Formula	Method	Remark	Result
non-crystalline Zr0.46Sc0.22Hf0.18Al0.14O1.82	r2SCAN+rVV10	a learned potential made the glass	volumetric mass density 5.658 g/cm3; modulus of elasticity 146.194 GPa; mean coordination of the cations 6.082; average bond length 2.083 Å; E_form -3.648 eV/atom
non-crystalline Al0.71Ti0.29O1.65	r2SCAN+rVV10	a learned potential made the glass	density d 3.46 g/cm3
amorphous La60Hf40 oxide	r2SCAN+rVV10	a learned potential made the glass	volumetric mass density 7.320 g/cm3; modulus of elasticity 92.371 GPa; mean coordination of the cations 6.423; average bond length 2.340 Å; E_form -3.741 eV/atom
amorphous Al80B10Si10 oxide	r2SCAN+rVV10	a learned potential made the glass	volumetric mass density 2.927 g/cm3; modulus of elasticity 134.684 GPa; mean coordination of the cations 4.383; average bond length 1.764 Å; E_form -3.105 eV/atom